Calculated properties

Crystal & Space group & System & Theory & Remark & Result \\
\hline
Sr2NiCuP2 & P-6m2 & (11-20) surface, 5.9 Å film & r²SCAN & - & electronic density of states near the Fermi level (within about 0.2 eV) 0.605 states/eV per atom \\
Sc-Ag-Ga compound ScAgGa & Immm, no. 71 & (100) surface plane, slab thickness = 4.5 Å & HSE & - & electronic density of states near the Fermi level (within about 0.2 eV) 0.605 states/eV per atom \\
Mn-Al compound MnAl & I4_1/amd, no. 141 & (101) surface plane, slab thickness = 13.2 Å & r²SCAN & - & electronic density of states near the Fermi level (within about 0.2 eV) 0.470 states/eV per atom; spin polarization around the Fermi energy -23.96 %; largest local magnetic moment (spin contribution) 3.803 Bohr magnetons \\
U2BiN2 (uranium bismuth nitride) & I4/mmm, no. 139 & (101) surface plane, slab thickness = 11.0 Å & GGA-PBEsol & - & electronic density of states near the Fermi level (within about 0.2 eV) 1.759 states/eV per atom; spin polarization around the Fermi energy 93.84 %; largest local magnetic moment (spin contribution) 1.279 Bohr magnetons \\
LuFe4Ge2 (lutetium iron germanide) & P4_2/mnm, no. 136 & (100) surface plane, slab thickness = 10.5 Å & WC & - & electronic density of states near the Fermi level (within about 0.2 eV) 0.758 states/eV per atom; spin polarization around the Fermi energy -6.28 %; largest local magnetic moment (spin contribution) 2.276 Bohr magnetons \\
Pd-Cu compound Pd3Cu & P6_3/mmc, no. 194 & (10-10) surface plane, slab thickness = 9.3 Å & r²SCAN & doubtful & electronic density of states near the Fermi level (within about 0.2 eV) 1.202 states/eV per atom \\
Mo-Pd compound MoPd3 & R-3m, no. 166 & (11-20) surface plane, slab thickness = 8.2 Å & r²SCAN & - & electronic density of states near the Fermi level (within about 0.2 eV) 0.971 states/eV per atom \\
Zr-Au compound ZrAu & P4/mmm, no. 123 & (101) surface plane, slab thickness = 9.8 Å & r²SCAN & - & electronic density of states near the Fermi level (within about 0.2 eV) 1.162 states/eV per atom \\
PtPdSe4 (platinum palladium selenide) & C2/m, no. 12 & nanosheet, 2 layers thick & optB86b-vdW & - & electronic density of states near the Fermi level (within about 0.2 eV) 0.277 states/eV per atom \\
Mg-Y-Cu compound MgYCu2 & Fm-3m, no. 225 & - & GGA-PBEsol & - & electronic density of states near the Fermi level (within about 0.2 eV) 0.793 states/eV per atom; mean carrier speed at the Fermi energy 4.482 10⁵ m/s \\
Ru2IrSi3 & P4/mmm & (110) surface, 4.2 Å film & HSEsol & doubtful & electronic density of states near the Fermi level (within about 0.2 eV) 0.369 states/eV per atom \\
cubic K2IrBr6 & - & - & BEEF-vdW & - & electronic density of states near the Fermi level (within about 0.2 eV) 0.916 states/eV per atom \\
Ta-Rh compound TaRh3 & - & (0001)-oriented film, around 11 angstroms thick, outermost rhodium swapped out for nickel & HSE & - & electronic density of states near the Fermi level (within about 0.2 eV) 0.478 states/eV per atom \\
Ba-Pd-Au compound Ba4PdAu & C2/c, no. 15 & (001) surface plane, slab thickness = 12.7 Å & r²SCAN & - & electronic density of states near the Fermi level (within about 0.2 eV) 0.852 states/eV per atom \\
La-Pd-Au-Sn compound LaPdAuSn2 & P4/nmm, no. 129 & (100) surface plane, slab thickness = 6.9 Å & r²SCAN+SOC & - & electronic density of states near the Fermi level (within about 0.2 eV) 0.724 states/eV per atom \\
Mn-Fe-Co compound Mn3Fe3Co & R3m, no. 160 & - & optPBE-vdW & not the ground state & electronic density of states near the Fermi level (within about 0.2 eV) 1.520 states/eV per atom; spin polarization around the Fermi energy -4.10 %; largest local magnetic moment (spin contribution) 0.841 Bohr magnetons \\
NbAsSe5 & P21/m & sheet, 1 layer & rVV10 & - & electronic density of states near the Fermi level (within about 0.2 eV) 0.427 states/eV per atom \\
Sc4Au3Ge (scandium gold germanide) & R-3m, no. 166 & (10-10) surface plane, slab thickness = 5.5 Å & GGA-PBEsol & - & electronic density of states near the Fermi level (within about 0.2 eV) 0.749 states/eV per atom \\
Fe-Ir-Rh compound FeIr2Rh & I-4m2, no. 119 & (100) surface plane, slab thickness = 3.8 Å & GGA-PBEsol & - & electronic density of states near the Fermi level (within about 0.2 eV) 1.307 states/eV per atom; spin polarization around the Fermi energy 7.63 %; largest local magnetic moment (spin contribution) 3.000 Bohr magnetons \\
Ta4GeSi & P4/mcc & (101) surface, 5.9 Å film & rev-vdW-DF2 & - & electronic density of states near the Fermi level (within about 0.2 eV) 0.930 states/eV per atom \\
ScFeSi (scandium iron silicide) & P4/nmm, no. 129 & (100) surface plane, slab thickness = 11.7 Å & GGA-PBEsol & - & electronic density of states near the Fermi level (within about 0.2 eV) 0.902 states/eV per atom; spin polarization around the Fermi energy -21.60 %; largest local magnetic moment (spin contribution) 1.149 Bohr magnetons \\
Zr6CO2 & P-31m & (10-10) surface, 19.5 Å film & r²SCAN & - & electronic density of states near the Fermi level (within about 0.2 eV) 0.743 states/eV per atom \\
Ta4VMo & - & (110) film, about 9 Å thick & r²SCAN & - & electronic density of states near the Fermi level (within about 0.2 eV) 1.001 states/eV per atom \\
Cu3Al2 & R-3m & (10-11) surface, 4.7 Å film & r²SCAN & - & electronic density of states near the Fermi level (within about 0.2 eV) 0.423 states/eV per atom \\